DFT results

r²SCAN ΔSCF on r²SCAN+rVV10 geometries gives a C atom (in C2H6Al; bonded to 3 H and Al; C-Al 1.95 Å) of the adsorbed product of the step O-H* + AlMe3 → O-AlMe2* + CH4 on hydroxylated anatase TiO2(001) slab with 4.7 terminally bound OH per nm² of surface (areal coverage of 0.78 per square nanometer) (remark: not checked against measurements; the real surface's full reconstruction is left out; the product may have lower forms) a C 1s CLS (reference: C bonded to 3 H and Al in TMAl gas) of -1.44 eV, an initial-state component of the C 1s chemical shift with respect to C with one Al and 3 H neighbours in trimethylaluminium vapour of -0.37 eV and a relaxation part of the C 1s core-level binding-energy shift relative to C with 3 H and Al neighbors in isolated gas-phase trimethylaluminum of -1.07 eV.
RPBE ΔSCF on r²SCAN+rVV10 geometries gives a C atom (bonded to 3 F and C) of intact adsorbed CF3COOH on bare cubic TaN(100), distorted (coverage 0.65 per nm²) (remark: not checked against measurements; the thin slab distorts; the surface is metastable, as it has a lower form; the slab is probably too thin, so it may be 0.4 eV off) a vacuum-referenced C 1s binding-energy shift (work function of the adsorbate-free surface added) vs. gas-phase CF3COOH (C bonded to 3 F and C) of -3.86 eV.